DFT results

DFT-r2SCAN gives Sc2CoNiZn2 (Pmma) (2 + 2 superlattice) a volume of 15 Å³/atom.

DFT-r2SCAN predicts that NbAg (Cmme) has a volume of 18 Å³/atom.